Calculated properties

- Zn₂Hg (110) surface in Cmcm: r2SCAN+rVV10 (remark: perhaps lowered by a distortion) surface energy 0.82 J/m^2
- NbMgB₄ in Pmmm: r²SCAN modulus of rigidity 212 GPa, Young's modulus 485 GPa
- In3Al2BiSb4 in R3m: r2SCAN+rVV10 calculated electronic band gap 0.34 eV
- Ca5Pb3Zr8O24 in Pmc21, element: Pb: a learned potential, harmonic, on a structure that the potential relaxed and DFT didn't frequency of the softest zone-centre optic mode with a machine-learning interatomic potential (negative when imaginary) 32 cm^-1, highest zone-centre mode wavenumber from an ML force field neglecting LO/TO splitting 799 cm^-1, lowest cell-doubling zone-boundary phonon frequency (MLIP, imaginary modes shown as negative) 19 cm^-1, most negative phonon frequency (MLIP, 0 if no imaginary modes) 0 cm^-1, maximum phonon frequency (machine-learning potential) 821 cm^-1, average vibrational frequency calculated with a machine-learned force field 314 cm^-1
- TiMgCu₂S₄ in P-42m: r²SCAN average volume per atom 22.2 Å3/atom
- CuSbSe in Pmn2₁: r²SCAN modulus of rigidity 22 GPa, Young's modulus 60 GPa
- Ta₂Ca₃Si in P4/nmm: r²SCAN bulk elastic modulus 50 GPa
- ordered BeTe₀.₂₅Se₀.₇₅ in I-42m: r2SCAN+rVV10 net magnetic moment μ 0.00 μ_B/atom
- CsB₂PO₆ (101) surface in C2/c: r²SCAN surface energy 0.42 J/m^2
- BiSnNb₆ in Pm-3: r2SCAN, with independent particles extinction coefficient k of the film at 365 nm 3.15, film n at 365 nm 2.85
- Fe3GaSn2 in P6/mmm: r²SCAN E_form 0.00 eV/atom
- AuAgS₂ in C2/m: optB86b-vdW net magnetic moment μ 0.00 μ_B/atom
- Li3TaTe4 in P-43m, temperature: 300: Boltzmann equation in PET-MAD, on a structure that the potential relaxed and DFT didn't MLIP-BTE average phonon linewidth normalized by frequency at room temperature 12.07 %
- Cd2In6Sn2AsP9 in C2, (510) surface: r2SCAN+rVV10 surface energy 0.84 J/m^2
- ZnWN2 in R3m: r²SCAN E_form -0.43 eV/atom
- ZnGa2SnN4 in I-4: r²SCAN volumetric mass density 6.37 g/cm3, energy relative to competing phases 14 meV per atom, atomization energy per atom 4.05 eV/atom